Computed values

r2SCAN with half a core hole predicts that an O atom (of a hydroxyl; neighbours Zn at 1.92 Å (which has 4 O), Zn at 2.01 Å (4 O), In at 2.45 Å (6 O); H at 0.988 Å; 0.99 Å from the defect) at interstitial H (charge +1; as a hydroxyl; nearest metals Zn at 2.3 Å, Zn at 2.5 Å, Ga at 2.5 Å, In at 2.9 Å and Ga at 3.0 Å) in In-Ga-Zn oxide (amorphous, 1:1:2 metal atomic ratio) (1 eV broadening, energies calibrated against the measured ZnO peak) (remark: not checked against measurements; a learned potential made the glass) has a peak cross-section of the O K-edge absorption (1st of 2 peaks) of 1.54 Mb and a peak cross-section of the O K-edge absorption (2nd of 2 peaks) of 0.44 Mb.
r2SCAN with half a core hole predicts that an O atom (neighbours Ga at 1.81 Å (which has 4 O), Ga at 1.85 Å (4 O), Zn at 2.08 Å (4 O)) in am-InGaZnO4 (quenched structure 5, no defects, broadening of 1 eV, energy axis shifted so the ZnO peak matches experiment) (remark: not checked against measurements; a learned potential made the glass) has a peak cross-section of the O K-edge absorption (the only peak) of 1.23 Mb.
LAK with a full core hole on r2SCAN geometries predicts that an O atom (neighbours Ga at 1.84 Å (which has 4 O), Ga at 1.86 Å (4 O), Ga at 1.94 Å (5 O)) in amorphous In-Ga-Zn oxide (In:Ga:Zn = 4:2:3) (defect-free, quenched sample 4, 1 eV broadening, energy scale calibrated to ZnO's measured peak) (remark: not checked against measurements; a learned potential made the glass) has a peak cross-section of the O K-edge absorption (1st of 2 peaks) of 1.25 Mb and a peak cross-section of the O K-edge absorption (2nd of 2 peaks) of 0.64 Mb.
LAK with a full core hole on r2SCAN geometries predicts that the mean spectrum of 32 random O atoms in amorphous In-Ga mixed oxide with a molar In-to-Ga ratio of 3:1 (defect-free, 1 eV broadening, energy axis calibrated against the measured ZnO peak) (remark: not checked against measurements; a learned potential made the glass) has a peak cross-section of the O K-edge absorption (1st of 2 peaks) of 0.95 Mb and a peak cross-section of the O K-edge absorption (2nd of 2 peaks) of 0.68 Mb.
r2SCAN with a full core hole gives an O atom (neighbours Ga at 1.82 Å (which has 5 O), Zn at 1.87 Å (4 O), Zn at 1.95 Å (5 O)) in In-Ga-Zn oxide (amorphous, 2:1:2 metal atomic ratio) (quenched structure 2, no defects, broadening of 1 eV, energy axis shifted so the ZnO peak matches experiment) (remark: not checked against measurements; a learned potential made the glass) a peak cross-section of the O K-edge absorption (1st of 4 peaks) of 1.03 Mb, a peak cross-section of the O K-edge absorption (2nd of 4 peaks) of 1.06 Mb, a peak cross-section of the O K-edge absorption (3rd of 4 peaks) of 0.52 Mb and a peak cross-section of the O K-edge absorption (4th of 4 peaks) of 0.46 Mb.
r2SCAN with half a core hole predicts that an O atom (neighbours Ga at 1.85 Å (which has 4 O), Ga at 1.85 Å (5 O), Ga at 2.08 Å (6 O)) in am-Ga2O3 (quenched structure 1, no defects, broadening of 1 eV, energy axis shifted so the ZnO peak matches experiment) (remark: not checked against measurements; a learned potential made the glass) has a peak cross-section of the O K-edge absorption (1st of 2 peaks) of 1.52 Mb and a peak cross-section of the O K-edge absorption (2nd of 2 peaks) of 0.88 Mb.
r2SCAN with a full core hole predicts that an O atom (neighbours Ga at 1.96 Å (which has 4 O), In at 2.11 Å (5 O), In at 2.16 Å (5 O), In at 2.65 Å (6 O); 1.96 Å from the defect) at an O vacancy (charge +2; the missing O was bonded to 3 In and 1 Ga; nearest metals In at 2.2 Å, In at 2.3 Å, In at 2.4 Å, Ga at 2.4 Å and In at 3.1 Å) in In-Ga-Zn oxide (amorphous, 4:1:1 metal atomic ratio) (1 eV broadening, energies calibrated against the measured ZnO peak) (remark: not checked against measurements; a learned potential made the glass) has a peak cross-section of the O K-edge absorption (1st of 3 peaks) of 1.26 Mb, a peak cross-section of the O K-edge absorption (2nd of 3 peaks) of 0.56 Mb and a peak cross-section of the O K-edge absorption (3rd of 3 peaks) of 0.47 Mb.
r2SCAN with half a core hole gives an O atom (neighbours Zn at 2.05 Å (which has 4 O), In at 2.08 Å (5 O), In at 2.17 Å (6 O), In at 2.18 Å (6 O)) in In-Ga-Zn oxide (amorphous, 5:1:6 metal atomic ratio) (quenched structure 1, no defects, broadening of 1 eV, energy axis shifted so the ZnO peak matches experiment) (remark: not checked against measurements; a learned potential made the glass) a peak cross-section of the O K-edge absorption (1st of 2 peaks) of 0.86 Mb and a peak cross-section of the O K-edge absorption (2nd of 2 peaks) of 1.15 Mb.